Computed values

1. IrNi3Cu4 (space group Cmm2): r2SCAN+rVV10 magnetization M 0.3 μB per atom